DFT results

Compound & Symmetry & Method & Remark & Heat of formation [eV atom⁻¹] \\
\hline
WSiC2 & P6_3mc & AM05 & - & 0.33 \\
SnCdZn2O4 & Pm & DFT (PBE) & - & -1.17 \\
InGa4As5 & R3m & MACE-MPA-0 (machine-learned potential) & - & -0.31 \\
Al3AsSb2 & I-4m2 & PET-OMAD-S (machine-learned potential) & - & -0.20 \\
ScNbO4 & I-4m2 & DFT (PBEsol) & - & -3.13 \\
Ti2SiGe3 & Pc & MACE-MPA-0 (machine-learned potential) & - & -0.44 \\
ZrWS4 & Pc & DFT (PBE) & - & -0.81 \\
Zr2Ta2Si3Ge & Pm & DFT (PBE) & - & -0.37 \\
TaTi2NbSi8 & Amm2 & r2SCAN meta-GGA & doubtful: it includes the strain energy of another functional's geometry & -0.43 \\
V4NbN5 & R-3m & r2SCAN meta-GGA & - & -1.12 \\
NbMoS4 & P2/m & PET-MAD-S 1.6 (machine-learned potential) & doubtful: it includes the strain energy of another functional's geometry & -0.93 \\
Hf4CN3 & Pm-3m & PET-MAD-S 1.6 (machine-learned potential) & - & -1.76 \\
In2PAs & Pm & SevenNet-l3i5 (machine-learned potential) & - & -0.23 \\
Cu6PdSn & P4/mmm & SevenNet-l3i5 (machine-learned potential) & - & -0.03 \\
PtMoSe3Te & P3m1 & PBE+D3(BJ) & - & -0.27 \\
Sn2Ge5S7 & C2/m & WC & - & -0.38 \\